First-principles data

According to RPBE//rev-vdW-DF2, the reaction Al(dmap)Cl2* → AlCl2* + dmap* on Al/Cu-terminated η2-CuAl(001) (axes b < c < a) (dmap: 1-dimethylamino-2-propoxide) (remark: the surface itself rearranges; DFT didn't follow the whole path) has an activation energy (Ea) relative to the adsorbed reactant state of 0.91 eV and a TS energy vs. gas-phase reactant of 0.50 eV. According to optB88-vdW//rev-vdW-DF2, the reaction Ni(iPr-amd)2* → Ni(CH3CH(CH3)NC(CH3)NC(CH3)CH3)(iPr-amd)* + H* on Al/Ni-terminated NiAl(110) precovered with 1.8 CH3CH(CH2)CH3 per nm² (1.64 nm² cell, iPr-amd: N,N'-diisopropylacetamidinate) (remark: the same calculation in rev-vdW-DF2 missed its lab check on clean surfaces' barriers) has an activation energy (Ea) relative to the adsorbed reactant state of 1.26 eV. According to RPBE//rev-vdW-DF2, the loss of one H atom from adsorbed CH3CH(CH3)OH to the Mo(110) surface, leaving CH3C(CH3)OH* and H*, at an oxygen precoverage of 10.7 atoms per nm² (periodic surface cell of 1.12 square nanometres) (remark: the layer has a lower arrangement that the search missed) has an activation energy (Ea) relative to the adsorbed reactant state of 1.75 eV and a difference in gas-referenced transition-state energy between the covered and clean surfaces (covered − clean) of 0.51 eV. According to RPBE//rev-vdW-DF2, the reaction Sc(acac)3* → Sc(CH3C(O)CHC(CH2)O)(acac)2* + H* on Al/Sc-terminated Al3Sc(111) precovered with 2.5 CH3CH(CH2)CH3 per nm² (2.03 nm² cell, acac: acetylacetonate) (remark: the reactant is unbound in this method, so this means little) has an activation energy (Ea) relative to the adsorbed reactant state of 1.10 eV. According to r²SCAN+rVV10//rev-vdW-DF2, the loss of one I atom from adsorbed AlHI to the Al/Ir-terminated IrAl(110) surface, leaving AlH* and I* (remark: the same calculation in rev-vdW-DF2 missed its lab check; a bond is so stretched that an adsorbate may be little more than its pieces) has an activation energy (Ea) relative to the adsorbed reactant state of 0.78 eV. At the rev-vdW-DF2 level, the decomposition of *(CH3)2NNH2 to *N(CH3)2 and *NH2 on CH2CHCH2-modified Rh(111) (CH2CHCH2 coverage 3.0 nm⁻²) (periodic surface cell of 1.01 square nanometres) (remark: this method missed its lab check on clean surfaces' barriers) shows an activation energy (Ea) relative to the adsorbed reactant state of 0.46 eV and a difference in gas-referenced transition-state energy between the covered and clean surfaces (covered − clean) of 0.84 eV. According to r²SCAN+rVV10//rev-vdW-DF2, the reaction CoCp(CO)2* → Co(CO)2* + (Cp)* on Si-terminated CoSi2(111) precovered with 8.1 H per nm² (periodic surface cell of 1.49 square nanometres) (remark: the same calculation in rev-vdW-DF2 missed its lab check on clean surfaces' barriers; the layer has a lower arrangement that the search missed; DFT didn't follow the whole path) has an activation energy (Ea) relative to the adsorbed reactant state of 0.82 eV and a TS energy vs. gas-phase reactant of -0.44 eV. According to rev-vdW-DF2, the reaction Al(N(CH3)2)(MeCp)* → Al(MeCp)* + N(CH3)2* on Al-terminated D023-ZrAl3(110) (remark: this method missed its lab check) has an activation energy (Ea) relative to the adsorbed reactant state of 0.80 eV. At the rev-vdW-DF2 level, the reaction Al(N(CH3)2)2F* → Al(N(CH3)2)F* + N(CH3)2* on Al-terminated Ni2Al3(10-11) (remark: this method missed its lab check) shows an activation energy (Ea) relative to the adsorbed reactant state of 0.88 eV and a TS energy vs. gas-phase reactant of -2.46 eV. According to rev-vdW-DF2, Si3H8* → SiH3SiHSiH3* + H* on Si-terminated RhSi(011) (MnP type, b < a < c) with 8.8 Cl nm⁻² preadsorbed (periodic surface cell of 1.58 square nanometres) (remark: this method missed its lab check on clean surfaces' barriers; the barrier may be far too high, as the path may not begin at the reactant's lowest pose; the layer rearranges into a higher form than its reference, and a lower one may exist; the barrier may be too low, as DFT didn't follow the whole path) has an activation energy (Ea) relative to the adsorbed reactant state of 0.57 eV and a TS energy vs. gas-phase reactant of -0.13 eV. At the rev-vdW-DF2 level, the elementary step SiH3N(CH3)2* → SiH2N(CH3)2* + H* on the Co/Si-terminated CoSi(100) surface precovered by 0.6 iPr-dad nm⁻² (1.56 nm² cell, iPr-dad: 1,4-diisopropyl-1,4-diazabutadiene) (remark: this method missed its lab check on clean surfaces' barriers; it may split as it lands) shows an activation energy (Ea) relative to the adsorbed reactant state of 0.08 eV. According to r²SCAN+rVV10//rev-vdW-DF2, Cl transfer to the surface (SiCl4* → SiCl3* + Cl*) on the Si-terminated NbSi2(10-12) slab with a preadsorbed Br layer of 6.5 atoms nm⁻² (periodic surface cell of 1.53 square nanometres) (remark: the same calculation in rev-vdW-DF2 missed its lab check on clean surfaces' barriers; the surface itself rearranges; the layer rearranges into a higher form than its reference, and a lower one may exist; DFT didn't follow the whole path) has an activation energy (Ea) relative to the adsorbed reactant state of 3.13 eV, a TS energy vs. gas-phase reactant of 2.74 eV and a difference in gas-referenced transition-state energy between the covered and clean surfaces (covered − clean) of 2.62 eV. According to r²SCAN+rVV10//rev-vdW-DF2, the reaction Ti(CH3)Cl3* → Ti(CH3)Cl2* + Cl* on Si-terminated C54-TiSi2(111) precovered with 17.6 H per nm² (1.36 nm² cell) (remark: the same calculation in rev-vdW-DF2 missed its lab check on clean surfaces' barriers; the surface itself rearranges; the layer rearranges into a higher form than its reference, and a lower one may exist; it may split as it lands; the layer has a lower arrangement that the search missed; the barrier may be far too high, as the path may not begin at the reactant's lowest pose; the saddle has no imaginary mode on a rigid slab; the search may have missed a lower arrangement of the layer; may include a further rebuilding of the surface) has an activation energy (Ea) relative to the adsorbed reactant state of 1.17 eV. At the r²SCAN+rVV10//rev-vdW-DF2 level, the loss of one H atom from adsorbed NH2 to the Si/Ti-terminated Ti5Si3(0001) surface, leaving NH* and H* (remark: the same calculation in rev-vdW-DF2 missed its lab check; run without spin, with rev-vdW-DF2's change with spin added; the program warned about an electronic state) shows an activation energy (Ea) relative to the adsorbed reactant state of 0.44 eV. At the r²SCAN+rVV10//rev-vdW-DF2 level, the reaction Cu(P(CH3)3)(Cp)* → Cu(P(CH3)3)* + (Cp)* on Al-terminated θ-CuAl2(001) precovered with 21.9 Cu per nm² (1.83 nm² cell) (remark: the same calculation in rev-vdW-DF2 missed its lab check on clean surfaces' barriers; an adsorbate's ring lies on the surface, and has nearly left its metal; it may split as it lands; the layer has a lower arrangement that the search missed; the saddle has no imaginary mode on a rigid slab; the layer is metastable) shows an activation energy (Ea) relative to the adsorbed reactant state of 0.01 eV. At the r²SCAN+rVV10//rev-vdW-DF2 level, the reaction SiH3N(CH3)2* → N(CH3)2* + SiH3* on Ni-terminated δ-Ni2Si(100) (axes b < a < c) precovered with 13.4 Si per nm² (1.05 nm² cell) (remark: the same calculation in rev-vdW-DF2 missed its lab check on clean surfaces' barriers; the surface itself rearranges) shows an activation energy (Ea) relative to the adsorbed reactant state of 0.53 eV and a TS energy vs. gas-phase reactant of -0.76 eV.